Simulation summary

Task: estimate the CCSD(T)//ωB97X-D3(BJ) result for the gas-phase dissociative ionization e⁻ + Si(SiMe3)Cl3 → SiCl3⁺ + SiMe3 + 2 e⁻ (remark: not checked against measurements).
Answer: thermochemical threshold energy at 0 K 11.45 eV

Q: What does PW6B95-D3(BJ)//ωB97X-D3(BJ) give for the protolysis SiH$_{3}$N(CH$_{3}$)$_{2}$ + CH$_{3}$CH$_{2}$OH → SiH$_{2}$(N(CH$_{3}$)$_{2}$)(OCH$_{2}$CH$_{3}$) + H$_{2}$ (gas phase) (remark: the same calculation in ωB97M-V missed its lab check on activation energies)?
A: The activation enthalpy at 298 K (from separated reactants, singlet path) is 106.2 kJ/mol.

Task: estimate the ωB97M-V/SMD//B3LYP-D4 result for Si-Br bond cleavage in Si(SiH$_{3}$)$_{3}$-Br (cluster model of halogen-etched Si) by aqueous HF$_{2}$⁻ (2 additional explicit water molecules, 1 M etchant, associative mechanism) (remark: this method missed its lab check).
Answer: Gibbs energy of the reactant complex relative to the separated reactants (25 °C) 11.0 kJ/mol, Gibbs energy of the intermediate relative to the separated reactants (adduct, 25 °C) -22.5 kJ/mol and Gibbs energy of the product complex relative to the separated reactants (25 °C) -34.5 kJ/mol

Q: What does r2SCAN+rVV10//rev-vdW-DF2 give for SiH$_{2}$Cl$_{2}$ adsorbed on the Si-terminated TaSi$_{2}$(10$\bar{1}$2) surface pre-covered by 15.7 F nm⁻² (1.53 nm² surface supercell) (remark: the same calculation in rev-vdW-DF2 missed its lab check on clean surfaces; the surface itself rearranges; the layer rearranges into a lower form than its reference; it may split as it lands; the search may have missed a lower arrangement of the layer; may include a further rebuilding of the surface)?
A: The adsorption energy (negative if bound) is -0.38 eV.

Task: estimate the HSE06 result for the Zn–vacancy complex (ZnGa–VP) in gallium phosphide (charge +1, spin 1/2, about C3v symmetry, nucleus: P with 4 Ga at 2.32 to 2.39 Å, 2.32 Å from the atom with the most spin, mean of 6 alike) (remark: this charge is never the stable one; the isotropic part lacks core polarization).
Answer: isotropic ³¹P hyperfine coupling a 5.00 MHz and axial ³¹P hyperfine coupling b (A∥ = a + 2b) 3.40 MHz

Task: estimate the r2SCAN result for ruthenium monosilicide [Pm$\bar{3}$m] (shear plane (112), shear direction [11$\bar{1}$], remaining stresses zero).
Answer: volume change (at 1.4% shear strain) 0.0 %, volume change (at 3.5% shear strain) 0.1 %, volume change (at 7% shear strain) 0.5 % and volume change (at 10.5% shear strain) 1.0 %

Task: estimate the PBEsol result for the band of the Ge-N stretch of N bonded to two C and Ge (mixed with the skeletal bend at N bonded to two C and Ge; the higher in wavenumber of 2 such; one mode per cell) at the reacting site after the step Ge-H* + Hf(NEtMe)4 → Ge-NEtMe* + HfH(NEtMe)3 on H-terminated Ge(100)-(2×1) (one H per dimer atom) (1.3 nm² supercell) (remark: not checked against measurements; the product may have lower forms; rough, from few k-points).
Answer: infrared intensity (per cell, summed over both in-plane directions) 36 km/mol

Task: estimate the optB88-vdW//rev-vdW-DF2 result for cyclo[CH2CH2CH2CHCH] adsorbed on Al/Ru-terminated RuAl(110) (remark: the same calculation in rev-vdW-DF2 missed its lab check on binding energies).
Answer: harmonic free energy of adsorption at 10 Pa (200 °C) -0.03 eV, harmonic free energy of adsorption at 10 Pa (300 °C) 0.24 eV and harmonic free energy of adsorption at 10 Pa (400 °C) 0.51 eV

Task: estimate the binary-encounter-Bethe (BEB) theory on G0W0 levels//ωB97X-D3(BJ) result for gaseous ReO2(NH2) (name: amidodioxorhenium) (remark: not checked against measurements).
Answer: total electron-impact ionization cross section at 10 eV 0.179 Å², total electron-impact ionization cross section at 12 eV 0.515 Å², total electron-impact ionization cross section at 15 eV 1.60 Å², total electron-impact ionization cross section at 20 eV 3.85 Å², total electron-impact ionization cross section at 30 eV 7.05 Å² and total electron-impact ionization cross section at 50 eV 9.90 Å²

Q: What does TASK give for the oxygen-vacancy–hydrogen complex near the interface of a-Al$_{2}$O$_{3}$-capped β-Ga$_{2}$O$_{3}$($\bar{2}$01) (6.0 Å deep, β-Ga$_{2}$O$_{3}$ side of interface 1) (remark: one site in one model; shallow levels aren't counted; the passivant doesn't stay bonded at the defect; its depth differs with its charge)?
A: The stable charge with the Fermi level at the VBM of β-Ga2O3 is 3 e and the stable charge with the Fermi level at the CBM of β-Ga2O3 is 1 e.

Task: estimate the CCSD(T) with measured sublimation enthalpies and rev-vdW-DF2's formation energy of the solid result for the reaction MoF$_{5}$(g) + 13/4 SiH$_{2}$I$_{2}$(g) → MoSi$_{2}$(s) + 5/4 SiF$_{4}$(g) + 13/2 HI(g).
Answer: reaction enthalpy at 298 K -5.77 eV

Q: What does LAK with a full core hole on r2SCAN geometries give for an O atom (of a hydroxyl; neighbours Zn at 1.97 Å (which has 4 O), Zn at 2.07 Å (4 O), Zn at 2.08 Å (4 O); H at 0.973 Å; 0.97 Å from the defect) at interstitial H (charge +1; as a hydroxyl; nearest metals Zn at 2.5 Å, Zn at 2.5 Å, Zn at 2.5 Å, Zn at 2.8 Å and Zn at 2.8 Å) in amorphous Ga-Zn mixed oxide with a molar Ga-to-Zn ratio of 1:2 (remark: such values missed their lab check; a learned potential made the glass)?
A: The shift of the onset of the O K-edge absorption (relative to the same atom without the defect) is 2.52 eV and the shift of the centroid of the O K-edge absorption (relative to the same atom without the defect) is 0.77 eV.